Calculated properties

1. CoNi2B3 [Cmcm], (131) surface plane: r2SCAN (remark: on (131), next to B and Ni) E_ads(dissociated NH3, adjacent fragments, r2SCAN) -1.27 eV
2. Ti4Ni3Pd9 [P63/mmc]: r2SCAN volume 14.0 Å³/atom
3. Hf3Ti3C2N3 [P21/m], dilute limit of Cu doping: r2SCAN solution enthalpy ΔH_sol of copper 2.73 eV, ΔH_sol(Cu) at saturation 2.84 eV, Cu solute misfit volume ΔV 10.2 Å^3, heat of solution at saturation minus that from the element 0.11 eV
4. Ba24(BO3)8P7F [Cm]: r2SCAN volume 22.6 Å³/atom
5. caesium magnesium chloride [P63/mmc]: r²SCAN+rVV10 formation energy from the elements -2.35 eV atom⁻¹
6. Dy2Hf2O7 [Fd-3m]: r²SCAN+rVV10 formation energy from the elements -3.92 eV atom⁻¹
7. LuAl3Te6 [P-31c]: r²SCAN+rVV10 mass density 4.21 g/cm³, decomposition energy ΔEd (compound minus competing phases) 23 meV atom⁻¹, cohesive energy per atom 3.84 eV atom⁻¹
8. Cs2Sr2TiNb2O10 [Fmm2]: r2SCAN volume 15.1 Å³/atom